Calculated properties

clean Mo(110), reaction MoO2Cl2 → MoO2Cl* + Cl* at a full inhibitor layer of trimethoxy(propyl)silane (bound by Si(nPr)(OMe)3 → SiC5H13O2* + CH2O* + ½ H2; 2.0 per nm²), 1.54 nm² of surface per supercell
functional: rev-vdW-DF2//r2SCAN+rVV10
remark: not checked against measurements; the inhibitors move aside, over an unknown barrier
final-state energy with products adsorbed, relative to reactants at infinite separation: -2.26 eV